DFT results

- TiGeSi in C2/c, +1.5% [100] uniaxial strain, lateral dimensions fixed: DFT (PBE) electronic DOS in a window of about ±0.2 eV centered on the Fermi energy 0.367 states/eV per atom, strain energy 2.479 meV per atom, uniaxial stress σ (positive in tension) 3.679 GPa
- Nb2CN in P4/nmm, uniaxial strain ε = -2.4% along [001]: LAK electronic DOS in a window of about ±0.2 eV centered on the Fermi energy 0.404 states/eV per atom
- SrFe2P2 in I4/mmm, at p = 2.5 GPa: DFT (PBEsol) electronic DOS in a window of about ±0.2 eV centered on the Fermi energy 0.454 states/eV per atom
- Ag6PAs in P-6m2: DFT-LDA electronic DOS in a window of about ±0.2 eV centered on the Fermi energy 0.221 states/eV per atom
- FeHI in P6_3/mmc: DFT (PBE) (remark: not the ground state) electronic DOS in a window of about ±0.2 eV centered on the Fermi energy 1.148 states/eV per atom, DOS spin polarization near E_F -79.45 %
- WMoN2 in P3m1, +1.5% biaxial strain parallel to (11-20): DFT (PBE) electronic DOS in a window of about ±0.2 eV centered on the Fermi energy 0.695 states/eV per atom, strain energy 6.998 meV per atom, direction-averaged in-plane stress σ_ip (positive for tension) 6.076 GPa
- B2 TaMo, +3.6% shear, axes [001] and [110]: DFT (PBE) electronic DOS in a window of about ±0.2 eV centered on the Fermi energy 0.618 states/eV per atom, ⟨v_F⟩ 7.618 10⁵ m/s, σ_shear 2.184 GPa
- Nb2CuAl in Pmmm: BLYP electronic DOS in a window of about ±0.2 eV centered on the Fermi energy 0.685 states/eV per atom